## Ca4SiAs in I4mm
r²SCAN+rVV10 results
remark: the magnetic order is undecided
magnetic moment per atom: 0.17 Bohr magnetons per atom

## Ti3HfC4 in Cmmm
r2SCAN meta-GGA results
bandwidth of hyperbolic dispersion: 0.00 eV
CIELAB chroma C*_ab: 2
CIELAB lightness: 73
CIE a*: 1
yellowness (b*): 1
lowest principal plasma energy: 3.65 eV

## bismuth magnesium titanate (Bi2MgTiO6) in P2_1/c
r2SCAN meta-GGA results
magnetic moment per atom: 0.00 Bohr magnetons per atom

## NiAs-type titanium monoantimonide, (11-23) slab
r2SCAN meta-GGA results
surface energy σ: 1.20 J/m^2

## Sc2CaS4 in Pnma
Boltzmann equation in r²SCAN results
proportion of κ_L due to wave-like phonon tunnelling at room temperature (Boltzmann equation, r2SCAN): 12.33 %
ratio of κ_L in the most conductive direction to that in the least conductive at room temperature (Boltzmann transport, r²SCAN): 2.62
smallest principal value of the lattice thermal conductivity tensor at room temperature from the Boltzmann transport equation with r²SCAN: 2.05 W/mK
average phonon linewidth-to-frequency ratio at room temperature from the Boltzmann transport equation with r2SCAN: 1.65 %
r2SCAN direction-averaged lattice thermal conductivity κ_L at room temperature: 3.4 W/mK

## SnMnLi2Se4 in I-4
r²SCAN, with HSE06's ε∞ results
maximum thickness-mode coupling k_t² for longitudinal bulk acoustic waves: 0.4 %
maximum piezoelectric voltage constant g_33: 49.9 mV m/N
max. harvester FoM e31,f²/ε: 0.2 GPa
highest piezoelectric coupling k² for thickness-shear vibration: 1.0 %

## NbSn2 in Fddd
anisotropic Eliashberg theory in PBEsol results
superconducting transition temperature from anisotropic Eliashberg theory: 2.7 K
observed: superconducting temperature = 2.6 K

## Mg2MnGa6 in R-3m
r²SCAN, with independent particles results
extinction coefficient k of the film at 365 nm: 4.14
real part of the film's complex refractive index at 365 nm: 2.01

## ZnRh4Si2 in C2/m, (201) slab
r2SCAN meta-GGA results
surface energy σ: 1.61 J/m^2

## Ga2Mn6C in P4/mmm
r2SCAN meta-GGA results
relative increase in magnetic moments upon 1% volume expansion: 0.77 %

## BeCdS2 in Pna2_1
full matrix elements in PBEsol, on HSE06's bands results
hole mobility calculated with full matrix elements: 36 cm² V⁻¹ s⁻¹

## half-Heusler SnCoNb
derived from AMSET without the carriers' screening of phonons (r²SCAN's bands fitted to HSE06's, with spin-orbit coupling), and from the phonons' Boltzmann equation (r²SCAN) results
figure of merit zT at 600 K and optimal hole doping, with κ_l scaled from its 300 K value: 0.563